elementary step H2O2_ad → 2 OH_ad on Ir(111) with an O precoverage of 9.7 × 10¹⁴ atoms/cm², surface cell area 1.03 nm² by rev-vdW-DF2 (remark: this method missed its lab check on clean surfaces' barriers; a structure isn't fully relaxed; the layer rearranges into a higher form than its reference, and a lower one may exist; the search may have missed a lower arrangement of the layer; any barrier to entering the layer is left out) => energy of the activated complex relative to the reactant in the gas phase -0.16 eV
surface reaction MoO2F2_ads → MoOF2_ads + O_ads on Mo(110) with 14.3 × 10¹⁴ cm⁻² of preadsorbed Al, surface cell area 1.12 nm² by rev-vdW-DF2 (remark: this method missed its lab check on clean surfaces' barriers) => energy of the activated complex relative to the reactant in the gas phase -2.86 eV
dmpd (2,4-dimethylpentadienyl) H-loss step Ru(dmpd)2* → Ru(CH3C(CH)CHC(CH2)CH3)(dmpd)* + H* on Ru(0001) precovered with 3.8 NH per nm², 1.59 nm² cell, dmpd: 2,4-dimethylpentadienyl by RPBE//rev-vdW-DF2 (remark: any barrier to entering the layer is left out) => energy of the activated complex relative to the reactant in the gas phase 2.09 eV
reaction Sc(MeCp)3* → Sc(cyclo[C(CH2)CHCHCHCH])(MeCp)2* + H* on Al/Sc-terminated Al3Sc(111) precovered with 2.5 CH3CH(CH2)CH3 per nm², surface cell area 2.03 nm² by rev-vdW-DF2 (remark: this method missed its lab check on clean surfaces' barriers; the surface itself rearranges; the layer rearranges into a higher form than its reference, and a lower one may exist; any barrier to entering the layer is left out) => energy of the activated complex relative to the reactant in the gas phase -0.30 eV
the reaction NiCp(NO)* → Ni(NO)* + (Cp)* on Al/Ni-terminated NiAl(110) precovered with 10.7 H per nm², 0.94 nm² cell by optB88-vdW//rev-vdW-DF2 (remark: the same calculation in rev-vdW-DF2 missed its lab check on clean surfaces' barriers; the barrier may be too high, as the path starts above the reactants' lowest state; the saddle has no imaginary mode on a rigid slab; the layer rearranges into a higher form than its reference, and a lower one may exist) => energy of the activated complex relative to the reactant in the gas phase 1.22 eV
surface reaction RhCl(CO)2_ads → Rh(CO)2_ads + Cl_ads on Rh(211) with 7.5 × 10¹⁴ cm⁻² of preadsorbed O, surface cell area 1.07 nm² by optB88-vdW//rev-vdW-DF2 (remark: the same calculation in rev-vdW-DF2 missed its lab check on clean surfaces' barriers; the barrier may be too high, as the path starts above the reactants' lowest state; the layer rearranges into a higher form than its reference, and a lower one may exist) => energy of the activated complex relative to the reactant in the gas phase -2.42 eV
splitting of surface-bound Al(CH3CH(CH2)CH3)2(Me-amd) into the adsorbates Al(CH3CH(CH2)CH3)2 and Me-amd on RuAl(110) terminated by a mixed Al–Ru layer, Me-amd: N,N'-dimethylacetamidinate by RPBE//rev-vdW-DF2 => energy of the activated complex relative to the reactant in the gas phase 0.54 eV
reaction Ni(tmeda)Cl2* → Ni(tmeda)Cl* + Cl* on Ni/Si-terminated NiSi(111) precovered with 3.9 I per nm², 1.54 nm² cell, tmeda: tetramethylethylenediamine by RPBE//rev-vdW-DF2 (remark: any barrier to entering the layer is left out; may be bound too weakly, as this method favours another spin) => energy of the activated complex relative to the reactant in the gas phase 0.71 eV
MoF6(ads) → MoF5(ads) + F(ads) on Si-terminated tetragonal MoSi2(112), N(CH3)2-precovered at 3.2 nm⁻², surface cell area 1.24 nm² by rev-vdW-DF2 (remark: this method missed its lab check on clean surfaces' barriers; any barrier to entering the layer is left out; the saddle is mainly another motion than the bond's breaking) => energy of the activated complex relative to the reactant in the gas phase -2.02 eV
Al(CH3)3(a) → Al(CH3)2(a) + CH3(a) on the platinum (111) surface by RPBE//rev-vdW-DF2 (remark: a reactant or product has no intact minimum; further bonds break past the saddle) => energy of the activated complex relative to the reactant in the gas phase -1.31 eV
dissociation of adsorbed TiI4 into TiI3* and I* on Al-terminated Al3Ti(110) bearing 3.6 CH3CH(CH2)CH3 per nm², surface cell area 1.4 nm² by optB88-vdW//rev-vdW-DF2 (remark: the same calculation in rev-vdW-DF2 missed its lab check on clean surfaces' barriers; any barrier to entering the layer is left out) => energy of the activated complex relative to the reactant in the gas phase -0.09 eV
the reaction Cu(P(CH3)3)(acac)* → Cu(P(CH3)3)* + acac* on Al-terminated θ-CuAl2(001) precovered with 1.6 acac per nm², 1.83 nm² cell, acac: acetylacetonate by RPBE//rev-vdW-DF2 (remark: the layer rearranges into a higher form than its reference, and a lower one may exist; any barrier to entering the layer is left out; only an estimate, as no saddle converged) => energy of the activated complex relative to the reactant in the gas phase -0.63 eV